The (010) surface of Ba7Sb4O [C2/m] (8.5 Å film) was studied in DFT-HSE06, where its mean nearest-neighbour (NN) spacing equals 3.068 Å, its distance between the top and bottom atomic planes of the slab equals 5.908 Å and its closest atom–atom distance equals 2.369 Å.
The (100) surface of AgHg2BSe4 [I-4] (14.4 Å film) was studied in DFT-r2SCAN, where its mean nearest-neighbour (NN) spacing equals 2.260 Å, its distance between the top and bottom atomic planes of the slab equals 14.72 Å and its closest atom–atom distance equals 1.964 Å.
Within DFT-r2SCAN, the (0 1 0) face of TiPtGe$_2$ (titanium platinum germanide) [Pmc2$_1$] (film thickness 12.9 Å) is found to have a mean nearest-neighbour (NN) spacing of 2.529 Å, a distance between the top and bottom atomic planes of the slab of 11.15 Å and a closest atom–atom distance of 2.446 Å.
Within DFT-PBEsol, the (10$\bar{1}$1) face of Ta$_3$In$_2$Se$_6$ (tantalum indium selenide) [R32] (film thickness 5.0 Å) is found to have a mean nearest-neighbour (NN) spacing of 2.605 Å, a distance between the top and bottom atomic planes of the slab of 4.755 Å and a closest atom–atom distance of 2.520 Å.
Within DFT-r2SCAN, the (0 1 0) face of Sc$_2$NiAs (scandium nickel arsenide) [Amm2] (film thickness 7.3 Å) is found to have a mean nearest-neighbour (NN) spacing of 2.517 Å, a distance between the top and bottom atomic planes of the slab of 5.565 Å and a closest atom–atom distance of 2.430 Å.
The (1 0 0) face of BaZn$_2$Sb$_2$ (barium zinc antimonide) [P4/nmm] (film thickness 12.6 Å) was studied in DFT-r2SCAN, where its mean nearest-neighbour (NN) spacing equals 2.878 Å, its distance between the top and bottom atomic planes of the slab equals 10.62 Å and its closest atom–atom distance equals 2.679 Å.
Within DFT-r2SCAN, the (1 0 1) face of Nb$_4$MoGe$_3$ (niobium molybdenum germanide) [I4/mcm] (film thickness 11.3 Å) is found to have a mean nearest-neighbour (NN) spacing of 2.633 Å, a distance between the top and bottom atomic planes of the slab of 9.967 Å and a closest atom–atom distance of 2.531 Å.
The (1 0 0) face of SrLa$_4$Pt$_4$ intermetallic [I4/m] (film thickness 19.1 Å) was studied in DFT-r2SCAN, where its mean nearest-neighbour (NN) spacing equals 2.908 Å, its distance between the top and bottom atomic planes of the slab equals 18.04 Å and its closest atom–atom distance equals 2.816 Å.
The (1 0 0) face of perovskite GaLuO$_3$ (film thickness 8.3 Å) was studied in DFT-HSE06, where its mean nearest-neighbour (NN) spacing equals 1.974 Å, its distance between the top and bottom atomic planes of the slab equals 7.226 Å and its closest atom–atom distance equals 1.873 Å.
A two-dimensional crystal of GeNb$_4$Se$_8$ [C2/m] (number of layers: 1) was studied in r²SCAN+rVV10, where its mean nearest-neighbour (NN) spacing equals 2.603 Å, its vertical height h between the lowest and highest atoms equals 10.44 Å, its a equals 3.489 Å and its b lattice parameter equals 6.026 Å.
A two-dimensional crystal of ordered Hf$_{0.5}$Ti$_{0.5}$S$_2$ [C2/m] (number of layers: 1) was studied in HSE06+D3, where its mean nearest-neighbour (NN) spacing equals 2.446 Å, its vertical height h between the lowest and highest atoms equals 2.872 Å, its a equals 3.514 Å and its b lattice parameter equals 6.084 Å.
Within DFT-PBEsol, a thin (110)-oriented layer of Mg$_2$AuAg intermetallic (≈9 Å thick, Ag → Cd substitution at the outermost Ag sites) is found to have a mean nearest-neighbour (NN) spacing of 2.788 Å, a vertical height h between the lowest and highest atoms of 7.564 Å and a nearest-neighbor distance between a substituted site and the rest of the film of 2.879 Å.